Crystal; System; Theory; Remark; Result
formation of the ReCl⁺/Cl⁻ ion pair in electron collisions with free ReCl2 molecules; -; r2SCAN-D4//ωB97X-D3(BJ); not checked against measurements; thermodynamic energy threshold E_thr at 0 K 8.86 eV
monoclinic HfO2(010) between Pt(111) electrodes; "Hf atom (bonded to 4 O at 1.97 to 2.12 Å and 2 Pt at 2.67 to 3.29 Å; 2.7 Å into the monoclinic HfO2(010) from the electrode's outer plane) in a stack"; r2SCAN; one small model of the interface; "net atomic charge of Hf from Bader analysis of the ground state 2.53 e; core-hole-induced increase in on-site electron occupation for bands within about 1 eV of EF 0.13"
an isolated pair of neutral Ni and Pt atoms; lowest electronic state found; scalar-relativistic r2SCAN; -; "energy of the second-lowest electron configuration found relative to the lowest at r = 1.2 Å 0.11 eV; energy of the second-lowest electron configuration found relative to the lowest at r = 1.3 Å 0.23 eV; energy of the second-lowest electron configuration found relative to the lowest at r = 1.4 Å 0.31 eV; energy of the second-lowest electron configuration found relative to the lowest at r = 1.5 Å 0.12 eV; energy of the second-lowest electron configuration found relative to the lowest at r = 1.6 Å 0.02 eV; energy of the second-lowest electron configuration found relative to the lowest at r = 1.8 Å 0.07 eV"
a-InGaZnO (In:Ga:Zn = 5:1:6); "O atom (bonded to 2 In, 1 Ga and 1 Zn; 3.89 Å from the defect) at interstitial H (charge +1; as a hydroxyl; nearest metals Zn at 2.5 Å, Zn at 2.6 Å, In at 2.7 Å, In at 3.0 Å and Zn at 3.3 Å)"; HSE06 on r2SCAN geometries; "such values missed their lab check; a learned potential made the glass; the sign means little, as η is near 1"; NQCC C_Q for ¹⁷O -3.03 MHz